{"compound": "single Au adatom on Cu(110) with both in-plane lattice constants reduced by 3%", "method": "transition-state theory on RPBE with r2SCAN+rVV10's prefactor", "remark": "not checked against measurements; the prefactor is assumed, and may be tenfold off", "single-path rate of place exchange between adatom and surface atom at 25 °C [s⁻¹]": 9.6e+07, "single-path rate of place exchange between adatom and surface atom at 100 °C [s⁻¹]": 6.8e+08, "single-path rate of place exchange between adatom and surface atom at 250 °C [s⁻¹]": 6.2e+09, "single-path rate of place exchange between adatom and surface atom at 400 °C [s⁻¹]": 2.1e+10}